Computed values

Crystal & System & Theory & Remark & Log10 of the backward rate constant in s⁻¹ (300 °C, per site at unit coverages) \\
\hline
the reaction CH3OH* → CH2OH* + H* on Mo(110) precovered with 10.7 F per nm² & 1.12 nm² cell & harmonic transition-state theory on r2SCAN+rVV10//rev-vdW-DF2 & the same calculation in rev-vdW-DF2 missed its lab check on clean surfaces' barriers; the layer rearranges into a higher form than its reference, and a lower one may exist; the layer has a lower arrangement that the search missed; the barrier may be too high, as the path starts above the reactants' lowest state; counts from the reactant's rearranged layer; the top may be too high, as its layer is in a higher form than the reactant's & 5.0 \\